Simulation summary

formula  space group  case  functional  remark  γ_surf [J m-2]
AgInSn  R3m  (11-20) surface, 6.7 Å film  PBEsol  -  0.42
WNi2 (110)  Immm  4.2 Å film  r2SCAN  -  2.53
InGa2P2Sb  Cm  (010) surface, 8.2 Å film  HSE06  -  0.60
Zr3PdZn2 (110)  P4/mmm  9.4 Å film  PET-OMat-S (machine-learned potential)  -  1.43
TiMo2Al2 (100)  P4/mbm  6.7 Å film  rev-vdW-DF2  doubtful: it includes the strain energy of another functional's geometry  2.77
HfW3C4 (010)  C2/m  6.2 Å film  HSE06  doubtful: it includes the strain energy of another functional's geometry  2.98
Ti2Ge (100)  P4/nmm  11.0 Å film  HSEsol  doubtful: it includes the strain energy of another functional's geometry  2.40
CaSn2Se3 (010)  C2/m  12.7 Å film  HSE06  doubtful: it includes the strain energy of another functional's geometry  0.34
PdNiCu4 (101)  P4/mmm  10.2 Å film  WC  doubtful: it includes the strain energy of another functional's geometry  2.33
Ta3MoSi2 (110)  Fmm2  6.5 Å film  HSE06  doubtful: it includes the strain energy of another functional's geometry  2.65
InAl4N5 (100)  I-4  3.5 Å film  PBEsol+D3  doubtful: it includes the strain energy of another functional's geometry  3.79
AuSn2Sb  R-3m  (11-20) surface, 4.2 Å film  PBEsol  -  0.51
Pt4Pd5Zn4 (110)  I4/m  20.5 Å film  HSE06  doubtful: it includes the strain energy of another functional's geometry  1.76
Pb2SnS3 (010)  Pmmn  18.6 Å film  LDA  doubtful: it includes the strain energy of another functional's geometry  0.43
Au6GeBi2 (10-10)  P-3m1  10.1 Å film  r2SCAN  doubtful: it includes the strain energy of another functional's geometry  0.50
MgSc2Hf (10-10)  R-3m  4.6 Å film  r2SCAN  -  1.42
La2GaTe (001)  Cmcm  8.7 Å film  HSE06  doubtful: it includes the strain energy of another functional's geometry  0.88
MoSi2-type Au2Al (100)  -  6.7 Å film  MACE-MPA-0 (machine-learned potential)  -  1.05
Mg2NbPd3 (110)  P4/mmm  6.2 Å film  LDA  doubtful: it includes the strain energy of another functional's geometry  1.75
NbW2 (100)  Cmmm  4.8 Å film  HSE06  doubtful: it includes the strain energy of another functional's geometry  3.91
HfTiMoNi  P4mm  (110) surface, 9.0 Å film  HISS+SOC  doubtful: it includes the strain energy of another functional's geometry  2.26
Sr3InAlSi2 (010)  Imm2  4.8 Å film  r2SCAN  -  0.77
MgTi2Ir2 (100)  P4/mbm  11.1 Å film  MACE-MPA-0 (machine-learned potential)  -  1.96
BiO2 (001)  C2/c  6.6 Å film  PBEsol  -  0.83